First-principles data

Tl23Cu8TcBr48 (space group P-1) was studied in r²SCAN+U+rVV10 (remark: the magnetic order is undecided), where its maximum magnetic moment on an individual atom equals 2.17 Bohr magnetons, its saturation magnetization equals 0.01 T, its absolute DOS spin polarization at EF equals 1 % and its energy advantage of parallel spin alignment over the best alternative arrangement equals 0.0 meV per magnetic atom.
Within DFT-r2SCAN, lammerite (Cu3(AsO4)2) (space group P21/c) is found to have a maximum magnetic moment on an individual atom of 0.68 Bohr magnetons, a saturation magnetization of 0.00 T and an energy advantage of parallel spin alignment over the best alternative arrangement of -16 meV per magnetic atom.
Within DFT-r2SCAN, CaGd4Bi4O13 (space group C2/m) (remark: the magnetic order is undecided) is found to have a maximum magnetic moment on an individual atom of 6.88 Bohr magnetons, a saturation magnetization of 0.20 T and an energy advantage of parallel spin alignment over the best alternative arrangement of -2 meV per magnetic atom.
Within DFT-r2SCAN, tetragonal Hf12Mo4N15 (hafnium molybdenum nitride) (space group P4/mmm, tetragonal) (remark: the magnetic order is undecided) is found to have a maximum magnetic moment on an individual atom of 0.19 Bohr magnetons, a saturation magnetization of 0.00 T, an absolute DOS spin polarization at EF of 0.00 % and an energy advantage of parallel spin alignment over the best alternative arrangement of -1 meV per magnetic atom.
Within DFT-r2SCAN, orthorhombic Co2GaGe (cobalt gallium germanide) (space group Pmn21, orthorhombic) is found to have a maximum magnetic moment on an individual atom of 1.32 Bohr magnetons, a saturation magnetization of 0.00 T, an absolute DOS spin polarization at EF of 0.00 % and an energy advantage of parallel spin alignment over the best alternative arrangement of -7 meV per magnetic atom.
Within DFT-r2SCAN, FeNi2Pd3 (space group Cmmm) is found to have a maximum magnetic moment on an individual atom of 3.46 Bohr magnetons, a saturation magnetization of 0.90 T, an absolute DOS spin polarization at EF of 58 % and an energy advantage of parallel spin alignment over the best alternative arrangement of 59 meV per magnetic atom.
Os2MnSi (space group Fm-3m) was studied in DFT-r2SCAN, where its maximum magnetic moment on an individual atom equals 3.13 Bohr magnetons, its saturation magnetization equals 0.00 T, its absolute DOS spin polarization at EF equals 0.00 % and its energy advantage of parallel spin alignment over the best alternative arrangement equals -42 meV per magnetic atom.
Y3MoO6 (space group R-3) was studied in r²SCAN+U, where its maximum magnetic moment on an individual atom equals 1.82 Bohr magnetons, its saturation magnetization equals 0.00 T and its energy advantage of parallel spin alignment over the best alternative arrangement equals -1 meV per magnetic atom.
monoclinic Ca9In3O2 (calcium indium oxide) (space group C2/m, monoclinic) was studied in DFT-r2SCAN, where its maximum magnetic moment on an individual atom equals 0.11 Bohr magnetons, its saturation magnetization equals 0.02 T and its absolute DOS spin polarization at EF equals 2 %.
Within DFT-r2SCAN, Li11Ti5O16 (space group P-1) (remark: the magnetic order is undecided) is found to have a maximum magnetic moment on an individual atom of 0.38 Bohr magnetons, a saturation magnetization of 0.04 T and an energy advantage of parallel spin alignment over the best alternative arrangement of 0.0 meV per magnetic atom.
Within DFT-r2SCAN, tetragonal ScCoGe (scandium cobalt germanide) (space group P4/nmm, tetragonal) is found to have a maximum magnetic moment on an individual atom of 0.98 Bohr magnetons, a saturation magnetization of 0.00 T, an absolute DOS spin polarization at EF of 0.00 % and an energy advantage of parallel spin alignment over the best alternative arrangement of -23 meV per magnetic atom.
hexagonal Ni6InTe (nickel indium telluride) (space group P-6m2, hexagonal) was studied in r²SCAN+rVV10 (remark: the magnetic order is undecided), where its maximum magnetic moment on an individual atom equals 0.08 Bohr magnetons, its saturation magnetization equals 0.03 T, its absolute DOS spin polarization at EF equals 2 % and its energy advantage of parallel spin alignment over the best alternative arrangement equals 0.2 meV per magnetic atom.
Within DFT-r2SCAN, C15b HfNi5 is found to have a maximum magnetic moment on an individual atom of 0.64 Bohr magnetons, a saturation magnetization of 0.24 T, an absolute DOS spin polarization at EF of 59 % and an energy advantage of parallel spin alignment over the best alternative arrangement of 55 meV per magnetic atom.
Within DFT-r2SCAN, cubic Co12Zn4N3 (cobalt zinc nitride) (space group Im-3m, cubic) is found to have a maximum magnetic moment on an individual atom of 1.54 Bohr magnetons, a saturation magnetization of 0.87 T, an absolute DOS spin polarization at EF of 32 % and an energy advantage of parallel spin alignment over the best alternative arrangement of 44 meV per magnetic atom.
alpha-VO(SO4) (space group P4/n) was studied in r²SCAN+U+rVV10 (remark: the magnetic order is undecided), where its maximum magnetic moment on an individual atom equals 0.73 Bohr magnetons, its saturation magnetization equals 0.15 T and its energy advantage of parallel spin alignment over the best alternative arrangement equals 0.0 meV per magnetic atom.
Within r²SCAN+rVV10, hexagonal Mg-Co-Ga compound Mg2CoGa (space group P63/mmc, hexagonal) is found to have a maximum magnetic moment on an individual atom of 1.06 Bohr magnetons, a saturation magnetization of 0.00 T, an absolute DOS spin polarization at EF of 0.00 % and an energy advantage of parallel spin alignment over the best alternative arrangement of -42 meV per magnetic atom.
Within DFT-r2SCAN, orthorhombic Mn4SiB4 (space group Immm, orthorhombic) (remark: the magnetic order is undecided) is found to have a maximum magnetic moment on an individual atom of 2.22 Bohr magnetons, a saturation magnetization of 0.68 T, an absolute DOS spin polarization at EF of 0.00 % and an energy advantage of parallel spin alignment over the best alternative arrangement of -10 meV per magnetic atom.
Within DFT-r2SCAN, orthorhombic CuOsO4 (copper osmium oxide) (space group Cmmm, orthorhombic) is found to have a maximum magnetic moment on an individual atom of 0.58 Bohr magnetons, a saturation magnetization of 0.00 T and an energy advantage of parallel spin alignment over the best alternative arrangement of -25 meV per magnetic atom.
monoclinic CuMg9O10 (copper magnesium oxide) (space group C2/m, monoclinic) was studied in r²SCAN+U, where its maximum magnetic moment on an individual atom equals 0.72 Bohr magnetons, its saturation magnetization equals 0.00 T and its energy advantage of parallel spin alignment over the best alternative arrangement equals -1 meV per magnetic atom.
Measurements on V2O3 (R-3c) find an ordered moment of 1.2 μB (for V). corundum-type V2O3 (space group R-3c, rhombohedral) was studied in DFT-r2SCAN (remark: the magnetic order is undecided), where its maximum magnetic moment on an individual atom equals 1.37 Bohr magnetons, its saturation magnetization equals 0.00 T and its absolute DOS spin polarization at EF equals 0.00 %.
trigonal Pb8Tb18MgI18 (lead terbium magnesium iodide) (space group P-3m1, trigonal) was studied in r²SCAN+rVV10 (remark: 4f moments left out; the magnetic order is undecided), where its maximum magnetic moment on an individual atom equals 0.10 Bohr magnetons, its saturation magnetization equals 0.01 T and its absolute DOS spin polarization at EF equals 0.00 %.
Zr2Fe3Ni (space group P-43m) was studied in DFT-r2SCAN, where its maximum magnetic moment on an individual atom equals 2.49 Bohr magnetons, its saturation magnetization equals 0.69 T, its absolute DOS spin polarization at EF equals 24 % and its energy advantage of parallel spin alignment over the best alternative arrangement equals 57 meV per magnetic atom.
Within r²SCAN+rVV10, tetragonal Na2PtSi (sodium platinum silicide) (space group I4/mmm, tetragonal) (remark: the magnetic order is undecided) is found to have a maximum magnetic moment on an individual atom of 0.01 Bohr magnetons, a saturation magnetization of 0.01 T and an absolute DOS spin polarization at EF of 6 %.
tetragonal Mn-Rh-Zn-Sn compound MnRhZnSn (space group I-4m2, tetragonal) was studied in DFT-r2SCAN (remark: the magnetic order is undecided), where its maximum magnetic moment on an individual atom equals 3.91 Bohr magnetons, its saturation magnetization equals 0.75 T and its absolute DOS spin polarization at EF equals 42 %.
orthorhombic Fe4Ni18AlB6 (iron nickel aluminum boride) (space group Imm2, orthorhombic) was studied in DFT-r2SCAN (remark: the magnetic order is undecided), where its maximum magnetic moment on an individual atom equals 3.25 Bohr magnetons, its saturation magnetization equals 0.60 T, its absolute DOS spin polarization at EF equals 33 % and its energy advantage of parallel spin alignment over the best alternative arrangement equals 3 meV per magnetic atom.
monoclinic Cr2Mo3O12 (chromium molybdenum oxide) (space group C2/c, monoclinic) was studied in DFT-r2SCAN, where its maximum magnetic moment on an individual atom equals 2.31 Bohr magnetons, its saturation magnetization equals 0.00 T and its energy advantage of parallel spin alignment over the best alternative arrangement equals -17 meV per magnetic atom.
cubic RaCo2F6 (radium cobalt fluoride) (space group Fm-3m, cubic) was studied in DFT-HSE06, where its maximum magnetic moment on an individual atom equals 2.65 Bohr magnetons and its saturation magnetization equals 0.00 T.
Within DFT-r2SCAN, tetragonal Fe5SiSb2 (space group I4/mcm, tetragonal) (remark: the magnetic order is undecided) is found to have a maximum magnetic moment on an individual atom of 2.42 Bohr magnetons, a saturation magnetization of 0.00 T, an absolute DOS spin polarization at EF of 0.00 % and an energy advantage of parallel spin alignment over the best alternative arrangement of -2 meV per magnetic atom.
trigonal BaSrCa3V3O13 (space group P-3, trigonal) was studied in r²SCAN+U, where its maximum magnetic moment on an individual atom equals 0.88 Bohr magnetons, its saturation magnetization equals 0.00 T and its energy advantage of parallel spin alignment over the best alternative arrangement equals -5 meV per magnetic atom.
cubic KSr3Ir2Ta2O12 (space group Pn-3, cubic) was studied in DFT-r2SCAN, where its maximum magnetic moment on an individual atom equals 0.23 Bohr magnetons, its saturation magnetization equals 0.05 T, its absolute DOS spin polarization at EF equals 78 % and its energy advantage of parallel spin alignment over the best alternative arrangement equals 9 meV per magnetic atom.
Within DFT-HSE06, cubic Gd4Si3O12 (space group I-43d, cubic) (remark: the magnetic order is undecided) is found to have a maximum magnetic moment on an individual atom of 6.86 Bohr magnetons, a saturation magnetization of 0.32 T and an energy advantage of parallel spin alignment over the best alternative arrangement of 0.0 meV per magnetic atom.
Within DFT-r2SCAN, MnAu6Al2 (space group P-62m) is found to have a maximum magnetic moment on an individual atom of 4.19 Bohr magnetons, a saturation magnetization of 0.00 T, an absolute DOS spin polarization at EF of 0.00 % and an energy advantage of parallel spin alignment over the best alternative arrangement of -83 meV per magnetic atom.